Calculated properties

At the revTPSS level, rutile iron difluoride (remark: in its own antiferromagnetic order) shows a net spin moment of 0.0 Bohr magnetons per atom. Experiment gives FeF2 (amorphous) a saturation moment per atom of 1.3 μB (film, approximate; saturated at high field, below 21 K, magnetization).
According to r2SCAN+D3, La3Si2 [P4/mbm] has a net spin moment of 0.1 Bohr magnetons per atom.
At the r2SCAN0 level, orthorhombic Fe7C3 [Pnma] (remark: it relaxed far from the starting structure; in its own antiferromagnetic order) shows a net spin moment of 0.0 Bohr magnetons per atom.
According to GGA-PBEsol, orthorhombic VIr has a net spin moment of 0.0 Bohr magnetons per atom.
At the HSE06+D3 level, CeRhAs [Pnma] shows a net spin moment of 0.0 Bohr magnetons per atom.
At the r2SCAN0 level, cubic PrRu4P12 [Im-3] (remark: 4f moments left out) shows a net spin moment of 0.0 Bohr magnetons per atom.
At the GGA-PBEsol level, Nd3Ni13B2 [P6/mmm] (remark: in its own antiferromagnetic order; 4f moments left out) shows a net spin moment of 0.0 Bohr magnetons per atom. Measurements on Nd3Ni13B2 (phase not stated) find a saturation moment per atom of 0.381 μB (4.2 K, at 9 T).
At the GGA-PBEsol level, Heusler Co2VGa shows a net spin moment of 0.5 Bohr magnetons per atom. Experiment gives Co2VGa (Fm-3m) a saturation moment per atom of 0.48 μB (L2_1 Heusler).
According to GGA-PBE, orthorhombic YFO [Pnma] (remark: in its own antiferromagnetic order) has a net spin moment of 0.0 Bohr magnetons per atom.
According to BLYP, Sc5Ga3 [P63/mcm] has a net spin moment of 0.0 Bohr magnetons per atom.
At the r2SCAN meta-GGA level, MoBr3 [Pmmn] (remark: in its own antiferromagnetic order) shows a net spin moment of 0.0 Bohr magnetons per atom.
At the optB88-vdW level, La3S4 [I-43d] shows a net spin moment of 0.0 Bohr magnetons per atom.
According to vdW-DF3-opt2, magnetite (triiron tetraoxide) has a net spin moment of 0.6 Bohr magnetons per atom. In experiments on Fe3O4 (Fd-3m), the saturation moment per atom is 0.58 μB (inverse spinel, saturation at absolute zero).
According to rev-vdW-DF2, cubic Nd3Te4 [I-43d] (remark: 4f moments left out) has a net spin moment of 0.0 Bohr magnetons per atom.
According to optB86b-vdW, monoclinic NaCeP2Se6 [P21/c] has a net spin moment of 0.1 Bohr magnetons per atom.
At the r2SCAN+U level, T′-neodymium copper oxide [I4/mmm] (remark: in its own antiferromagnetic order; 4f moments left out) shows a net spin moment of 0.0 Bohr magnetons per atom.